interface of InGaAs (In fraction 0.5625) with In₀.₇₅Al₀.₂₅As₀.₉₃₇₅Sb₀.₀₆₂₅ on InAs(001) / HSE06 + SOC / electron barrier from the first layer into the second: 0.246 eV / hole barrier from the first layer into the second: 0.165 eV / computed first layer's gap: 0.208 eV / computed second layer's gap: 0.619 eV
interface of In₀.₁₂₅Al₀.₀₆₂₅Ga₀.₈₁₂₅As with In₀.₁₂₅Al₀.₃₁₂₅Ga₀.₅₆₂₅As₀.₈₇₅Sb₀.₁₂₅ on GaAs(001) / HSE06 + SOC / electron barrier from the first layer into the second: 0.244 eV / hole barrier from the first layer into the second: -0.104 eV / computed first layer's gap: 1.19 eV / computed second layer's gap: 1.33 eV
interface of InAlAs (In fraction 0.375) with InAsP (P fraction 0.6875) on InP(001) / HSE06 + SOC / electron barrier from the first layer into the second: -0.553 eV / hole barrier from the first layer into the second: -0.0382 eV / computed first layer's gap: 1.61 eV / computed second layer's gap: 1.02 eV
In0.625Ga0.375As0.375P0.625/In0.625Al0.375As on In0.625Al0.375As(001) / HSE06 + SOC / electron barrier from the first layer into the second: 0.129 eV / hole barrier from the first layer into the second: 0.0450 eV / computed first layer's gap: 0.960 eV / computed second layer's gap: 1.13 eV
interface of Hg₀.₁₂₅Zn₀.₈₁₂₅Mg₀.₀₆₂₅Te with In₀.₁₂₅Al₀.₁₂₅Ga₀.₇₅Sb on GaSb(110) / HSE06 + SOC (remark: this method failed a lab check: barrier for electrons) / electron barrier from the first layer into the second: -0.304 eV
In0.5Ga0.5As/In0.5Ga0.5As0.875Sb0.125 on InP(001) / HSE06 + SOC / electron barrier from the first layer into the second: -0.0206 eV / hole barrier from the first layer into the second: -0.173 eV / computed first layer's gap: 0.652 eV / computed second layer's gap: 0.458 eV
interface of ZnCdTe (Zn fraction 0.1875) with CdTe on CdTe(001) / HSE06 + SOC / electron barrier from the first layer into the second: -0.0494 eV / hole barrier from the first layer into the second: 0.0313 eV / computed first layer's gap: 1.28 eV / computed second layer's gap: 1.27 eV
interface of InAlAs (In fraction 0.1875) with AlGaAs (Al fraction 0.6875) on In₀.₁₈₇₅Al₀.₈₁₂₅As(001) / HSE06 + SOC / electron barrier from the first layer into the second: -0.00822 eV / hole barrier from the first layer into the second: -0.128 eV / computed first layer's gap: 1.97 eV / computed second layer's gap: 1.83 eV
interface of Sr₀.₅Pb₀.₅Zr₀.₇₅Sn₀.₂₅O₃ with Ba₀.₅Sr₀.₅HfO₃ on SrHf₀.₇₅Ti₀.₂₅O₃(001) / a dielectric-dependent hybrid + SOC (remark: this method failed a lab check: barrier for electrons) / electron barrier from the first layer into the second: 0.607 eV
interface of ZnO with CdZnO (Cd fraction 0.25) on ZnO(10−10) / HSE06 + SOC / electron barrier from the first layer into the second: -0.520 eV / computed first layer's gap: 2.47 eV / computed second layer's gap: 1.92 eV
interface of Ge with SiGe (Ge fraction 0.59375) on Si₀.₃₁₂₅Ge₀.₆₈₇₅(001) / HSE06 + SOC / electron barrier from the first layer into the second: -0.187 eV / hole barrier from the first layer into the second: 0.384 eV / computed first layer's gap: 0.699 eV / computed second layer's gap: 0.897 eV
interface of Al₀.₇₅Ga₀.₂₅As₀.₁₈₇₅P₀.₈₁₂₅ with Al₀.₀₆₂₅Ga₀.₉₃₇₅As₀.₃₇₅P₀.₆₂₅ on Al₀.₈₇₅Ga₀.₁₂₅P(001) / HSE06 + SOC / electron barrier from the first layer into the second: 0.419 eV / hole barrier from the first layer into the second: -0.544 eV / computed first layer's gap: 2.08 eV / computed second layer's gap: 1.95 eV
interface of InGaAs (In fraction 0.375) with InGaP (In fraction 0.8125) on In₀.₃₇₅Ga₀.₆₂₅As(110) / HSE06 + SOC / electron barrier from the first layer into the second: 0.281 eV / hole barrier from the first layer into the second: 0.464 eV / computed first layer's gap: 0.751 eV / computed second layer's gap: 1.50 eV
interface of In₀.₉₃₇₅Ga₀.₀₆₂₅As₀.₉₃₇₅Sb₀.₀₆₂₅ with In₀.₅Al₀.₅As₀.₈₁₂₅Sb₀.₁₈₇₅ on InAs(001) / HSE06 + SOC / electron barrier from the first layer into the second: 0.650 eV / hole barrier from the first layer into the second: 0.0866 eV / computed first layer's gap: 0.202 eV / computed second layer's gap: 0.939 eV
interface of GaAsSb (Sb fraction 0.625) with GaAsSb (Sb fraction 0.375) on AlP₀.₃₇₅Sb₀.₆₂₅(001) / HSE06 + SOC / electron barrier from the first layer into the second: -0.158 eV / hole barrier from the first layer into the second: 0.126 eV / computed first layer's gap: 0.636 eV / computed second layer's gap: 0.604 eV
Si0.46875Ge0.53125/Si0.15625Ge0.84375 on Si0.5Ge0.5(001) / HSE06 + SOC / electron barrier from the first layer into the second: 0.155 eV / hole barrier from the first layer into the second: -0.326 eV / computed first layer's gap: 0.965 eV / computed second layer's gap: 0.794 eV